According to HSE06 + spin-orbit coupling, the InxGa1−xP (x = 0.75)–InxAl1−xAs (x = 0.625) heterointerface on InP(001) has an electron barrier from the first layer into the second of 0.00500 eV, a hole barrier from the first layer into the second of -0.194 eV, a calculated first layer's gap of 1.34 eV and a calculated second layer's gap of 1.15 eV. At the r2SCAN+rVV10 with HSE06 band edges level, Ta(110)/ZrO2(100) (polar orthorhombic hafnia type) shows an electron barrier of 1.28 eV.